Compound; Space group; Theory; Result
Cr4AlB6; #65; DFT (r2SCAN); "electrons per atom (filled shells, Cr 3d) 5.2; band centre from the Fermi level (filled shells, Cr 3d) -2.68 eV; electrons per atom (filled shells, Al 3p) 2.0; band centre from the Fermi level (filled shells, Al 3p) -4.46 eV; electrons per atom (filled shells, B 2p) 2.6; band centre from the Fermi level (filled shells, B 2p) -5.88 eV"
MgNb4Ru5; #123; DFT (r2SCAN); "mean Bader charge (Mg) 1.57 e; mean Bader charge (Nb) 1.19 e; mean Bader charge (Ru) -1.27 e"
Pd4CuZn3; #139; DFT (r2SCAN); "mean Bader basin volume (Pd) 16.4 Å³; mean Bader basin volume (Cu) 11.2 Å³; mean Bader basin volume (Zn) 11.0 Å³"
ZrCu4Zn8; #139; DFT (r2SCAN); "quadrupole coupling size (Cu) 9.52 MHz; highest NQR line (Cu) 5.34 MHz"